Calculated properties

r²SCAN+rVV10 run on stibnite antimony trisulfide in Pnma, Hf-on-Sb substitution (Hf_{Sb}), 4c Wyckoff site, 5 S neighbors, mean distance 2.70 Å finished: d_min(Hf–S), q = +1 = 2.49 Å, distance of the Hf atom from the lattice site, charge +1 = 0.15 Å, d_min(Hf–S), q = -1 = 2.60 Å, distance of the Hf atom from the lattice site, charge -1 = 0.30 Å